LiInF₃, (001) thin film, approximately 13 Å thick, indexed in the ordered unit cell, with Al on the outermost In sites | HISS+SOC | theoretical Eg 0.0 eV
ZnCPN (Fdd2) | hybrid DFT (HSE06) | theoretical Eg 2.6 eV
MgSnO3 (R3c) | hybrid DFT (HSE06) | theoretical Eg 4.2 eV [lab value: MgSnO3 (phase not stated): optical gap 3.38 eV (film, direct allowed, spray-deposited from 1:1 Mg:Sn solution, annealed at 500 C, Tauc plot)]
Fe₂PtPd (P4/mmm), (110)-oriented surface, t_film = 7.6 Å | HISS | theoretical Eg 0.0 eV
RuCo₃ (P6̄m2), (112̄0)-oriented surface, t_film = 7.7 Å | hybrid DFT (HSE06) | theoretical Eg 0.0 eV
V₃Mo (Fm3̄m) | MGGAC | theoretical Eg 0.0 eV
SrZnGa (Imm2), (100)-oriented surface, t_film = 9.2 Å | optB88-vdW | theoretical Eg 0.0 eV
Li9Sb2As (Immm) | DFT-PBEsol | theoretical Eg 0.8 eV
RuNiCu₂ (R3m), (112̄0)-oriented surface, t_film = 5.1 Å | DFT (r2SCAN) | theoretical Eg 0.0 eV
Ce₄S₅O₃ (P4̄3m) | LDA (VWN) | theoretical Eg 0.7 eV
SrAgIn (P6̄2m), (101̄0)-oriented surface, t_film = 20.2 Å | DFT (r2SCAN) | theoretical Eg 0.0 eV
MgScAu₂ (Fm3̄m) | hybrid DFT (HSE06) | theoretical Eg 0.0 eV
Ba2AlSiP (P21/m), (010) surface, 4.3 Å film | hybrid DFT (HSE06) | theoretical Eg 0.7 eV
MgMnSi (P4/nmm), (100) surface, 3.8 Å film | hybrid DFT (HSE06) | theoretical Eg 0.0 eV
LiAuC₂ (P6̄m2), (112̄0)-oriented surface, t_film = 9.4 Å | HISS+SOC | theoretical Eg 2.3 eV
U3WN8 (Pm-3m) | HISS | theoretical Eg 1.7 eV
La2Cu2Ga (Immm), (100) surface, 8.6 Å film | DFT (r2SCAN) | theoretical Eg 0.0 eV
Te (Pm3̄m), (001)-oriented surface, t_film = 13.0 Å | r2SCAN+SOC | theoretical Eg 0.0 eV [lab value: bulk Te (trigonal): band gap 0.33 eV (thermal gap)]
CsRbSr2Sb2 (P4mm) | DD-RSH-CAM | theoretical Eg 2.1 eV
ordered InTe₀.₅Se₀.₅ (P3̄m1), two-dimensional (2D) nanosheet, 2L | HSEsol | theoretical Eg 1.4 eV
MgBrAt (C2/m), two-dimensional (2D) nanosheet, 1 layer thick | HSE06+D3 | theoretical Eg 3.9 eV
B₂Al₈P₂SbAs₇ (Pm) | HSE12s | theoretical Eg 0.2 eV
ordered Rb₀.₅K₀.₅Au (Amm2), (010)-oriented surface, t_film = 14.1 Å | DFT-PBEsol | theoretical Eg 0.0 eV
Zr₂TiGaC (Cmcm) | DFT (r2SCAN) | theoretical Eg 0.0 eV
TiV₃N₄ (Pm3̄m) | DFT-PBEsol | theoretical Eg 0.0 eV
ScAuAgGa, (110) thin film, ~9 Å thick, outermost Ag replaced by Zn | hybrid DFT (HSE06) | theoretical Eg 0.0 eV
Nb8Ir (Fmmm), (001) surface, 13.7 Å film | hybrid DFT (HSE06) | theoretical Eg 0.0 eV
ordered HfS₁.₅Te₀.₅ (C2/m), two-dimensional (2D) nanosheet, 3L | HISS+SOC | theoretical Eg 0.7 eV
Fe₃As (Pm3̄m) | HSEsol | theoretical Eg 0.0 eV
Cs₄RuO₄ (I4/m) | r2SCAN+D3(BJ) (remark: not the ground state) | theoretical Eg 0.7 eV
ScPb₂BiO₆ (P2₁/c), (010)-oriented surface, t_film = 11.7 Å | r2SCAN+rVV10 | theoretical Eg 1.3 eV
TaNi₅ (P2/m) | PBEsol+DMFT | theoretical Eg 0.0 eV